Calculated properties

* La2PdCu3 (Fmmm): r2SCAN shear modulus 14.9 GPa, Young's modulus 42.0 GPa, Poisson ratio 0.41, density 7.54 g/cm³, hydrostatic bulk modulus 74.1 GPa, universal anisotropy index 1.0